Q: What does optB88-vdW//r2SCAN+rVV10 give for the reaction O-H* + Ru(EtCp)2 → O-Ru(EtCp)* + EtCpH (Ru(EtCp)2 = bis(ethylcyclopentadienyl)ruthenium) at a full inhibitor layer of pivalic acid (bound by tBuCOOH + OH* → C5H9O2* + H2O; 2.8 per nm²), less one molecule per cell, on a-SiO2 (4.1 OH/nm²) (simulation cell cross-section 1.45 nm²) (remark: not checked against measurements; an unconfirmed saddle; one patch of a glass that a learned potential made; the slab has a lower form)?
A: The apparent activation energy relative to the separated reactants is 0.69 eV and the activation energy Ea referenced to the adsorbed state is 1.98 eV.

Q: What does ωB97M-V/SMD//B3LYP-D4 give for the second transition state in the aqueous cleavage of the Si-N bond of Si(NH2)2(OH)-NH2 (a cluster model of silicon nitride) by F⁻ (3 further explicit waters, etchant at 1 mol/L, associative path; at this point: H transfer)?
A: The Si-N WBO (bond to leaving group) is 0.54, the q_IAO(central Si) is 1.79 e and the IAO charge on the leaving N is -0.91 e.

Task: estimate the r2SCAN+rVV10 result for polar Pca2₁ HfO2 with cation-site Nb and anion-site N fractions of 6.25% and 3.12% respectively (fully relaxed, one Hf30Nb2O62N2 SQS, uniform shift-across (SA) switching path through Pbcm, O passing through the cation planes).
Answer: volume per cation at the transition state 32.32 Å³ and computed bandgap (at the transition state) 3.6 eV

Task: estimate the transition-state theory on rev-vdW-DF2//r2SCAN+rVV10 result for the reaction Hf(NMe2)4 → HfC8H24N4(H)* (in which the surface's O-H bond parts, with what it took from the surface in brackets; Hf(NMe2)4 = tetrakis(dimethylamido)hafnium) at a full inhibitor layer of methoxytrimethylsilane (bound by SiMe3(OMe) + H* → SiC3H9* + CH4O; 2.5 per nm²) on amorphous HfO2 with 6.7 OH per nm² (1.19 nm² cell, gas at 10 Pa) (remark: not checked against measurements; an unconfirmed saddle; one patch of a glass that a learned potential made; with estimated vibrations).
Answer: kB T² d ln k/dT for the reaction from the adsorbed state at 250 °C 0.30 eV, log10 of the forward rate constant from the adsorbed state (s⁻¹) at 250 °C 8.3 and log₁₀ of the forward reaction rate per surface site (s⁻¹) at 250 °C, back reaction ignored -3.9